HfTiMnIn in P4mm, no. 99; r2SCAN meta-GGA; unscreened plasma energy of free electrons: 3.67 eV; least unscreened plasma energy over polarisations: 1.55 eV; lowest plasmon: 14.59 eV; sunlight absorbed by an opaque piece: 45 %; daylight through a 10 nm film: 23 %; width of hyperbolic range: 0.17 eV
La2AuZn in Pmma, no. 51; r2SCAN meta-GGA; unscreened plasma energy of free electrons: 4.03 eV; least unscreened plasma energy over polarisations: 3.79 eV; lowest plasmon: 11.89 eV; plasmonic quality −ε1/ε2 at 633 nm: 0.24; sunlight absorbed by an opaque piece: 37 %; daylight through a 10 nm film: 24 %